r2SCAN+U+rVV10 gives BaPb2MnBr8 in P2/m an average Bader volume of Ba of 28.5 Å^3, an average Bader volume of Pb of 25.6 Å^3, an average Bader volume of Mn of 12.6 Å^3 and an average Bader volume of Br of 39.9 Å^3.
DFT-r2SCAN predicts that YCoZn2 in Cmcm has a nearest-neighbour Co–Zn distance of 2.49 Å and a nearest-neighbour Y–Co distance of 2.71 Å.
DFT-r2SCAN gives SrCu4Sb2 in R-3m a color coordinate L* of 74, an a* value of -1, a b* (CIELAB color) of 1 and a C* of 2.
DFT-r2SCAN predicts that Sc$_{2}$CoZn in Cmcm has an average volume per atom of 17 Å3/atom.
r2SCAN+rVV10 predicts that FrSeO$_{2}$Cl in P2$_{1}$/m has a 4p-projected electron count per Se site in the occupied bands of 2.3, an occupied Se 4p band center relative to the valence band maximum of -4.51 eV, a 3p-projected electron count per Cl site in the occupied bands of 5.5, an occupied Cl 3p band center relative to the valence band maximum of -1.51 eV, a 2p-projected electron count per O site in the occupied bands of 4.8 and an occupied O 2p band center relative to the valence band maximum of -2.31 eV.
DFT-r2SCAN gives MgZn2SeO6 in C2/c a formation enthalpy of -1.5 eV per atom.
r2SCAN with spin–orbit coupling gives SiS$_{2}$ in Pna2$_{1}$ a SOC-induced valence-band spin splitting of 0.00 meV and a conduction-electron spin splitting of 0.00 meV.
DFT-r2SCAN gives Sr$_{2}$ScPt$_{4}$Ge$_{3}$ in P$\bar{4}$m2 a stiffness coefficient c$_{11}$ of 152 GPa, a stiffness coefficient c$_{12}$ of 60.2 GPa, a stiffness coefficient c$_{13}$ of 98.2 GPa, a stiffness coefficient c$_{33}$ of 159 GPa, a stiffness coefficient c$_{44}$ of 42.2 GPa and a stiffness coefficient c$_{66}$ of 17.9 GPa.
DFT-r2SCAN gives V$_{3}$MnRu$_{4}$ in R$\bar{3}$m an EFG V$_{zz}$ (Mn) of 0.02 ×10²¹ V/m².
r2SCAN+rVV10 predicts that CaUBr6 in C2/c has an electron effective mass m$_{e}$* along the b direction of 18 m_0 and a m$_{e}$* at 4° from the (100) plane normal of 21 m_0.
r2SCAN+rVV10 shifted to the HSE06 gap predicts that C$_{7}$H$_{12}$AgBrN$_{2}$O$_{7}$S in P$\bar{1}$ has an absorption threshold for vertical transitions at α = 1 μm⁻¹ of 4.08 eV, a calculated onset energy in excess of the band gap E$_{g}$ of 0.44 eV, an absorption threshold for vertical transitions at α = 10 μm⁻¹ of 4.32 eV, a direct absorption coefficient at 589 nm of 0.00 per μm and an ideal PCE at 0.5 μm absorber thickness (direct transitions only) of 0.3 %.
DFT-r2SCAN gives Ba2F5 in Ibam an average Bader volume of Ba of 22.6 Å^3 and an average Bader volume of F of 14.7 Å^3.